First-principles data

CaLa<sub>4</sub>N<sub>4</sub> (calcium lanthanum nitride) (I4/m), (001)-oriented surface, 5.3 Å slab | PET-OMat-S (machine-learned potential) | surface energy γ: 0.2 J/m2
CaMnF6 (C2/m), (100) surface, 11.7 Å film | HSEsol (remark: doubtful: it includes the strain energy of another functional's geometry) | surface energy γ: 0.3 J/m2
(0001)-oriented intermetallic Rh<sub>2</sub>Pd<sub>3</sub> surface (R-3m), 11.1 Å slab | HSE06 (remark: doubtful: it includes the strain energy of another functional's geometry) | surface energy γ: 2.7 J/m2
RbTlI2 (R3m), (11-20) surface, 9.8 Å film | r²SCAN | surface energy γ: 0.2 J/m2
Ag3Sn4 (C2/m), (001) surface, 16.6 Å film | HSE06 (remark: doubtful: it includes the strain energy of another functional's geometry) | surface energy γ: 0.6 J/m2
Zr4GeC2S (P-6m2), (11-20) surface, 5.0 Å film | PBEsol | surface energy γ: 2.3 J/m2
(010)-oriented intermetallic CaMg<sub>3</sub>Zn surface (P2<sub>1</sub>/m), 6.4 Å slab | MACE-MPA-0 (machine-learned potential) | surface energy γ: 0.7 J/m2
Mg2YCu2Ge2 (R-3m), (11-20) surface, 10.5 Å film | r²SCAN | surface energy γ: 1.2 J/m2
ScAgAs<sub>2</sub> (scandium silver arsenide) (P4/nmm), (101)-oriented surface, 10.7 Å slab | HSE06 (remark: doubtful: it includes the strain energy of another functional's geometry) | surface energy γ: 1.0 J/m2
Pb<sub>2</sub>CdSnTe<sub>4</sub> (lead cadmium tin telluride) (R3m), (11-20)-oriented surface, 4.5 Å slab | HISS (remark: doubtful: it includes the strain energy of another functional's geometry) | surface energy γ: 0.1 J/m2
(11-20)-oriented intermetallic Ti<sub>3</sub>TaIn<sub>2</sub> surface (P-3m1), 9.3 Å slab | r2SCAN+SOC | surface energy γ: 1.8 J/m2
(110)-oriented chalcopyrite BeGeAs<sub>2</sub> surface, 3.8 Å slab | MACE-MPA-0 (machine-learned potential) | surface energy γ: 0.7 J/m2
(110)-oriented intermetallic AgSn surface (I4/m), 7.5 Å slab | PET-OMat-S (machine-learned potential) | surface energy γ: 0.3 J/m2
Cu2CdSiS2Se2 (Fmm2), (110) surface, 8.3 Å film | MACE-MPA-0 (machine-learned potential) | surface energy γ: 0.5 J/m2
(11-20)-oriented MgCd<sub>3</sub>SeTe<sub>3</sub> surface (P3m1), 11.3 Å slab | PBEsol | surface energy γ: 0.3 J/m2
(100)-oriented HfSeTe surface (F-43m), 9.7 Å slab | HISS (remark: doubtful: it includes the strain energy of another functional's geometry) | surface energy γ: 0.8 J/m2
ZnTe (zinc telluride) (P4<sub>2</sub>/mnm), (100)-oriented surface, 7.4 Å slab | HSE06 | surface energy γ: 0.1 J/m2; vs experimental value: ZnTe (F-43m): surface energy 0.56 J/m² ((110) face, fracture energy, fracture experiments)
(10-10)-oriented intermetallic Au<sub>5</sub>CuSn<sub>6</sub> surface (P-31m), 19.3 Å slab | HSE06 (remark: doubtful: it includes the strain energy of another functional's geometry) | surface energy γ: 0.7 J/m2
(110)-oriented intermetallic Ir<sub>3</sub>PtAl<sub>4</sub> surface (P4/mmm), 10.3 Å slab | MS-PBEl (remark: doubtful: it includes the strain energy of another functional's geometry) | surface energy γ: 2.2 J/m2
(001)-oriented intermetallic IrAg<sub>2</sub>Zn<sub>8</sub> surface (Immm), 17.0 Å slab | r2SCAN+D3(BJ)-ATM | surface energy γ: 1.2 J/m2
Sc<sub>6</sub>PdSi<sub>2</sub> (scandium palladium silicide) (P-62m), (10-10)-oriented surface, 12.6 Å slab | r²SCAN | surface energy γ: 1.2 J/m2
La<sub>2</sub>I<sub>5</sub> (lanthanum iodide) (P2<sub>1</sub>/m), (001)-oriented surface, 14.7 Å slab | PBEsol | surface energy γ: 0.1 J/m2
NbPt2 (I4/mmm), (110) surface, 11.9 Å film | MACE-MPA-0 (machine-learned potential) | surface energy γ: 1.7 J/m2
(010)-oriented Cd<sub>5</sub>S<sub>2</sub>Se<sub>2</sub>Te surface (Cm), 4.3 Å slab | r²SCAN | surface energy γ: 0.3 J/m2